DFT results

Within r²SCAN, Zn7AgCa2 (#115) is found to have an average QTAIM charge of Ca of 1.40 e, an average QTAIM charge of Ag of -0.56 e and an average QTAIM charge of Zn of -0.32 e.
Within r²SCAN, Ga3Au3Ca (#11) is found to have an average QTAIM charge of Ca of 1.43 e, an average QTAIM charge of Au of -0.89 e and an average QTAIM charge of Ga of 0.42 e.
Within r2SCAN+U, Fe2Cr3O12 (P-1) is found to have an average QTAIM charge of Fe of 2.01 e, an average QTAIM charge of Cr of 2.22 e and an average QTAIM charge of O of -0.89 e.
Within r²SCAN, Al2O3 (#163) is found to have an average QTAIM charge of Al of 2.59 e and an average QTAIM charge of O of -1.72 e.
Within r2SCAN+rVV10, C32H20CrF10O4P2 (#2) is found to have an average QTAIM charge of Cr of 1.10 e, an average QTAIM charge of H of 0.07 e, an average QTAIM charge of C of 0.18 e, an average QTAIM charge of P of 1.65 e, an average QTAIM charge of O of -1.21 e and an average QTAIM charge of F of -0.67 e.
Mn3Ge5 (P-4n2) was studied in r²SCAN, where its average QTAIM charge of Mn equals 0.46 e and its average QTAIM charge of Ge equals -0.28 e.
Pd2LaGeSi (#107) was studied in r²SCAN, where its average QTAIM charge of La equals 1.61 e, its average QTAIM charge of Pd equals -0.68 e, its average QTAIM charge of Ge equals -0.35 e and its average QTAIM charge of Si equals 0.10 e.
Within r2SCAN+rVV10, UBaK2Se4 (#10) is found to have an average QTAIM charge of K of 0.81 e, an average QTAIM charge of Ba of 1.41 e, an average QTAIM charge of U of 2.01 e and an average QTAIM charge of Se of -1.26 e.
Within r2SCAN+rVV10, half-Heusler BiPdGd is found to have an average QTAIM charge of Gd of 1.58 e, an average QTAIM charge of Pd of -1.00 e and an average QTAIM charge of Bi of -0.58 e.
CaIr6Ge3Si (P-6m2) was studied in r²SCAN, where its average QTAIM charge of Ca equals 1.42 e, its average QTAIM charge of Ir equals -0.70 e, its average QTAIM charge of Ge equals 0.42 e and its average QTAIM charge of Si equals 1.54 e.
Within r2SCAN+rVV10, Y6Te3SeS2 (#12) is found to have an average QTAIM charge of Y of 1.64 e, an average QTAIM charge of Te of -1.44 e, an average QTAIM charge of Se of -1.70 e and an average QTAIM charge of S of -1.91 e.
La2PdPt3As4 (P-4m2) was studied in r²SCAN, where its average QTAIM charge of La equals 1.68 e, its average QTAIM charge of Pd equals -0.35 e, its average QTAIM charge of Pt equals -0.80 e and its average QTAIM charge of As equals -0.15 e.
Within r²SCAN, Cu2BaSiSe4 (#154) is found to have an average QTAIM charge of Ba of 1.47 e, an average QTAIM charge of Cu of 0.40 e, an average QTAIM charge of Si of 2.15 e and an average QTAIM charge of Se of -1.10 e.
RbPuO3(SeO3) (P1) was studied in r2SCAN+U, where its average QTAIM charge of Rb equals 0.92 e, its average QTAIM charge of Pu equals 2.76 e, its average QTAIM charge of Se equals 2.07 e and its average QTAIM charge of O equals -0.96 e.
Within r²SCAN, Pd3Hf2Sc (#123) is found to have an average QTAIM charge of Sc of 1.58 e, an average QTAIM charge of Hf of 1.63 e and an average QTAIM charge of Pd of -1.61 e.
AuRhV3 (#107) was studied in r²SCAN, where its average QTAIM charge of V equals 0.51 e, its average QTAIM charge of Rh equals -0.77 e and its average QTAIM charge of Au equals -0.76 e.
SnZr5 (#189) was studied in r²SCAN, where its average QTAIM charge of Zr equals 0.29 e and its average QTAIM charge of Sn equals -1.47 e.
Within r2SCAN+U, AcMgPuO6 (P312) is found to have an average QTAIM charge of Mg of 1.76 e, an average QTAIM charge of Ac of 2.41 e, an average QTAIM charge of Pu of 2.75 e and an average QTAIM charge of O of -1.16 e.
Within r²SCAN, Co4ErB4 (#137) is found to have an average QTAIM charge of Er of 1.71 e, an average QTAIM charge of Co of -0.01 e and an average QTAIM charge of B of -0.42 e.
Within r2SCAN+rVV10, MnTeSe4 (C2/m) is found to have an average QTAIM charge of Mn of 1.16 e, an average QTAIM charge of Te of 0.89 e and an average QTAIM charge of Se of -0.51 e.
InCu6Ge (#187) was studied in r²SCAN, where its average QTAIM charge of Cu equals -0.04 e, its average QTAIM charge of In equals 0.33 e and its average QTAIM charge of Ge equals -0.11 e.
Within r²SCAN, PtPd2Y3 (#11) is found to have an average QTAIM charge of Y of 1.68 e, an average QTAIM charge of Pd of -1.54 e and an average QTAIM charge of Pt of -1.95 e.
Within r²SCAN, HoLi3Sb2 (#164) is found to have an average QTAIM charge of Li of 0.86 e, an average QTAIM charge of Ho of 1.67 e and an average QTAIM charge of Sb of -2.12 e.
Within r2SCAN+rVV10, C7H5BrO2 (C2/c) is found to have an average QTAIM charge of C of 0.22 e, an average QTAIM charge of H of 0.20 e, an average QTAIM charge of O of -1.24 e and an average QTAIM charge of Br of -0.07 e.